Formula, Case, Method, Remark, Mean S-Ge ICOHP (added S bonded to 2 Ge) [eV], Mean S-Ge bond order ICOBI (added S bonded to 2 Ge)
"S/Ge(100), coverage 12.5 S nm⁻², adsorbed on the clean p(2×2) buckled-dimer reconstruction", A = 1.28 nm² per surface cell, r2SCAN+rVV10, "a rebuilt layer, which a real surface needn't reach; from a provisional projection", -5.89, 0.92